| Crystal | Symmetry | Case | Theory | Volume [Å³/atom] |
|---|---|---|---|---|
| RbBr₃ (rubidium tribromide) | Pnma | - | DFT-r2SCAN | 36.1 |
| Y₄OsBr₄ | C2/c | treated as non-magnetic | DFT-PBE | 29.4 |
| FeOCl-type zirconium nitride iodide | - | - | r²SCAN+D4 | 24.6 |
| CsCuVF₆ | C2/c | - | r²SCAN+U | 15.6 |